Calculated properties

Compound	Method	Remark	Result	experimental value
Sr on Si(110)	r²SCAN with HSE06 band edges	-	electron barrier 0.38 eV; hole barrier 0.74 eV	-
PbHf0.75Sn0.25O3/PbHfO3 interface, (001) orientation, at the in-plane lattice constant of PbHf0.75Sn0.25O3	a dielectric-dependent hybrid with spin–orbit coupling	this method failed a lab check: barrier for electrons	electron barrier from the first layer into the second 0.088 eV	-
Ti4P3 on GaAs(110)	r²SCAN with HSE06 band edges	this method failed its lab check	electron barrier 0.59 eV; hole barrier 0.63 eV	-
Pt(001) on SiC(110) (zinc blende structure)	r²SCAN+rVV10	-	spacing 1.77 Å	-
GaN with an amorphous Al0.7Y0.3O1.5 overlayer	dielectric-dependent PBE0	a learned potential made the glass	theoretical insulator gap 6.578 eV	-
SrVO3/4H-SiC(000-1)	r2SCAN	-	interface energy -2.28 J/m²	-
Pt(001) bonded to OsO2(110)	r²SCAN+rVV10	-	work of separation 2.18 J/m²; work of adhesion (at most twice the metal's surface energy) 2.18 J/m²; contact angle 97 degrees; spacing 1.58 Å	-
PtSb/6H-SiC(000-1)	r2SCAN	-	interface energy 0.87 J/m²	-
P213 CoSi(110) on I4/mmm Ba2ZnN2(110)	r²SCAN+rVV10	this method failed a lab check: work of separation	work of separation 1.69 J/m²	-
CuAlTe2(110) [I-42d]/CuI(110) [F-43m] junction	HSE06	not checked against measurements	valence offset (film less substrate) 0.43 eV; conduction offset (film less substrate) -0.01 eV	-
MgSiAs2(101) [I-42d]/AgGaS2(101) [I-42d] junction, lattice match 3	HSE06	this method missed its lab check	valence offset (film less substrate) 0.29 eV; conduction offset (film less substrate) -0.24 eV	-
F-43m NiMnSb(110) on Pnma GdScO3(001)	r²SCAN+rVV10 with HSE06 band edges	this method failed a lab check: a barrier's change between two metals on one substrate; 4f levels left out	electron barrier 3.50 eV; hole barrier 2.78 eV	-
Nb3Ge(110) [Pm-3n] contact to HgCdTe2(112) [P-4m2] [zincblende (110)]	r²SCAN+rVV10 with HSE06 band edges	this method failed a lab check: a barrier's change between two metals on one substrate	electron barrier -0.29 eV; hole barrier 0.72 eV	-
F-43m InAs(110) on F-43m AlSb(110)	r²SCAN+rVV10 with HSE06 band edges	this method missed its lab check	conduction offset (film less substrate) -1.42 eV	the interface of AlSb with InAs: conduction band offset 1.35 eV (in size)
HfTe3(001) [P21/m] contact to LaOF(100) [P4/nmm]	r²SCAN+rVV10 with HSE06 band edges	this method failed a lab check: a barrier's change between two metals on one substrate	electron barrier 5.35 eV; hole barrier 1.04 eV	-
ZrOS(110) [P213]/Sr2Ta2O7(010) [Cmcm] junction	r²SCAN+rVV10 with HSE06 band edges	-	valence offset (film less substrate) 1.93 eV; conduction offset (film less substrate) 1.06 eV	-
CuAu(101) bonded to CaZrO3(001)	r²SCAN+rVV10 with HSE06 band edges	-	electron barrier 2.08 eV	-
SiGe (Ge fraction 0.34375)/SiGe (Ge fraction 0.1875) interface, (001) orientation, at the in-plane lattice constant of Si0.8125Ge0.1875	HSE06 with spin–orbit coupling	-	electron barrier from the first layer into the second -0.087 eV; hole barrier from the first layer into the second 0.160 eV; theoretical first layer's gap 0.967 eV; theoretical second layer's gap 1.040 eV	-
HoN(100) [Fm-3m] with a CaSnO3(010) [Pnma] overlayer	r²SCAN+rVV10	-	work of separation 1.41 J/m²; shortest distance across 2.29 Å; interface dipole 1.37 eV	-
Si with an amorphous Al0.6Ta0.4O1.16N0.5 overlayer	r2SCAN	a learned potential made the glass; this method failed its lab check	insulator density 5.444 g/cm³; insulator's optical permittivity 3.907	-
Sn(100) bonded to corundum-structured Al2O3(0001)	r²SCAN+rVV10	this method failed a lab check: a work of adhesion's change between two substrates	work of separation 0.67 J/m²; work of adhesion (at most twice the metal's surface energy) 0.67 J/m²; contact angle 83 degrees	Sn on Al2O3: work of adhesion 0.204 J/m² (liquid metal, at metal's melting point)
BaCO3(100) [Pnma] with a TiS2(0001) [P-3m1] overlayer	r²SCAN+rVV10	-	work of separation 0.29 J/m²; shortest distance across 2.89 Å; interface dipole 0.21 eV	-
GaAsSb (Sb fraction 0.125)/GaAs interface, (110) orientation, at the in-plane lattice constant of GaAs	HSE06 with spin–orbit coupling	-	electron barrier from the first layer into the second 0.006 eV; hole barrier from the first layer into the second 0.225 eV; theoretical first layer's gap 1.073 eV; theoretical second layer's gap 1.304 eV	-
crystalline AuTa–amorphous HfSiO4 interface, with 7 interfacial O atoms per nm²	r²SCAN with HSE06 band edges	a learned potential made the glass; doubtful	hole barrier 3.741 eV	-
CuPd(110) bonded to KCl(110)	r²SCAN+rVV10	this method failed a lab check: a work of adhesion's change between two substrates	work of separation 0.57 J/m²; work of adhesion (at most twice the metal's surface energy) 0.57 J/m²; contact angle 135 degrees	-
AlGaP (Al fraction 0.6875)/AlP interface, (001) orientation, at the in-plane lattice constant of AlP	HSE06 with spin–orbit coupling	-	electron barrier from the first layer into the second -0.173 eV; hole barrier from the first layer into the second 0.201 eV; theoretical first layer's gap 2.222 eV; theoretical second layer's gap 2.250 eV	-
GeTe(11-20) [R3m] with a Na2O(111) [Fm-3m] overlayer	r²SCAN+rVV10	-	work of separation 0.34 J/m²; shortest distance across 3.14 Å; interface dipole -1.21 eV	-
Pnma BaH2(001) on P63/mmc Na3Sb(10-11)	r²SCAN+rVV10	-	work of separation 0.67 J/m²; shortest distance across 2.12 Å; interface dipole -0.41 eV	-
In0.75Ga0.25As0.875P0.125/InP interface, (001) orientation, at the in-plane lattice constant of InP	HSE06 with spin–orbit coupling	-	electron barrier from the first layer into the second 0.372 eV; hole barrier from the first layer into the second 0.447 eV; theoretical first layer's gap 0.565 eV; theoretical second layer's gap 1.384 eV	-
NiSi(111) [Pnma] contact to Cu2CdSnTe4(001) [I-42m]	r²SCAN+rVV10 with HSE06 band edges	this method failed a lab check: a barrier's change between two metals on one substrate	electron barrier 0.25 eV; hole barrier 0.27 eV	-
K2Te(111) [Fm-3m]/Ba2ZrS4(001) [I4/mmm] junction	r²SCAN+rVV10 with HSE06 band edges	-	valence offset (film less substrate) 0.00 eV; conduction offset (film less substrate) 1.42 eV	-
Ga2AsP(100) [P-4m2] [zincblende (110)]/AlAs(110) [F-43m] junction	r²SCAN+rVV10	not checked against measurements	valence offset (film less substrate) 0.35 eV; conduction offset (film less substrate) 0.07 eV	-